DFT results

In2Zn2S5 (space group #160), p-type carriers by r²SCAN + spin-orbit coupling (remark: The undoped crystal's own electrons and holes change the coefficient by 10 μV/K or more up to 10¹⁹ per cm³ at 600 K and up to 10¹⁹ at 900 K, and the second set's often at heavier doping and lower temperature too. Those values, of which some even have their sign reversed, hang on the gap, and on giving electrons and holes the same relaxation time. r2SCAN usually makes a gap too narrow. HSE06 gives these bands a gap of 0.85 eV) -> (S²σ/τ)_max at T = 300 K 7.4 ×10¹⁰ W/(m K² s), (S²σ/τ)_max at T = 600 K 15 ×10¹⁰ W/(m K² s), (S²σ/τ)_max at T = 900 K 20 ×10¹⁰ W/(m K² s)